Computed values

crystal  symmetry  case  theory  remark  total magnetic moment per atom [Bohr magnetons per atom]  experiment
CoTi  -  (110) surface slab, about 12 Å thick, with Pt for the outermost Ti  PBEsol  -  0.19  -
diiron boride(101) slab  I4/mcm, #140  8.0 Å film  r2SCAN  -  1.59  -
TiFe2Ni3O8  C2/m  -  LDA (VWN)  doubtful  0.29  Ni1.5FeTi0.5O4 (alloy, spinel, Fd-3m): saturation moment per atom 0.207 μB (from measurements above 20 K)
CoF4Mg(010) slab  Cmmm, #65  13.2 Å film  PBEsol+U  -  0.50  -
vanadium dioxide(R)  -  (100)-oriented surface, 6.8 Å film  PBE  -  0.33  -
Co2GeSi  P4/mmm, #123  -  PBE  -  0.32  -
CrGeTe3  R-3, #148  2D sheet, 2 layers  PBE+D3(BJ)  -  0.60  -
vanadium digermanide(0001) slab  P6222, #180  6.6 Å film  LDA  -  0.24  -